formula  space group  case  method  remark  result
Li$_{2}$SnF$_{6}$(0 0 1) surface  P4$_{2}$/mnm  film thickness 9.2 Å  r²SCAN  -  electron affinity 2.85 eV
BaNi$_{3}$  P6$_{3}$/mmc  $\mathrm{Y_{Ba}}$ defect, 1/8 substitution  HSE  -  substitution energy -0.47 eV
Pd$_{3}$AuSn$_{6}$(11$\bar{2}$0) surface  R$\bar{3}$m  film thickness 6.6 Å  HSE  doubtful  density of states within about 0.2 eV of the Fermi level 0.387 states/eV per atom
high-pressure clinoenstatite (MgSiO$_{3}$)  C2/c  $\mathrm{In_{Mg}}$ defect (site 1 of 2), 1/12 substitution  PET-OMat-S+D3(BJ) (machine-learned potential)  -  substitution energy 3.36 eV
TiMo  Pmmn  neutral Ti-on-Mo antisite (8-fold site), 32-atom cell, Ti-rich  SevenNet-l3i5 (machine-learned potential)  -  formation energy 0.10 eV
Mg$_{9}$AgIn$_{2}$  P4/mmm  $\mathrm{Hg_{In}}$ defect, 1/8 substitution  GGA-PBEsol  -  substitution energy -0.27 eV
CaPd$_{2}$SiP(1 0 0) surface  I4mm  film thickness 4.1 Å  HSE  doubtful  work function 3.83 eV
Hf$_{2}$Ge  I4/mcm  $\mathrm{Ta_{Hf}}$ defect, 1/16 substitution  rev-vdW-DF2  -  density of states within about 0.4 eV of the Fermi level 0.425 states/eV per atom
TbCuGe(11$\bar{2}$0) surface  P6$_{3}$mc  film thickness 4.2 Å  GGA-PBEsol  -  density of states within about 0.2 eV of the Fermi level 2.764 states/eV per atom; spin polarisation near the Fermi level -93.23 %; largest spin moment on one atom 5.824 μB
Zr$_{4}$Ti$_{7}$MnV$_{4}$  I4mm  -  GGA-PBEsol  -  density 5.997 g/cm³; mean distance to the nearest neighbour 2.629 Å; lattice constant a 6.215 Å; lattice constant c 13.75 Å; mean distance from Ti to its 13 nearest neighbours 2.917 Å; mean distance from Mn to its 13 nearest neighbours 2.817 Å
Al$_{2}$PAs  R3m  neutral $\mathrm{P_{As}}$ defect (site 2 of 4), 48-atom cell, chemical potentials of the pure elements  r²SCAN  -  formation energy -0.25 eV
andalusite (Al$_{2}$SiO$_{5}$)  -  $\mathrm{Li_{Si}}$ defect, 1/4 substitution  r²SCAN  -  substitution energy 10.26 eV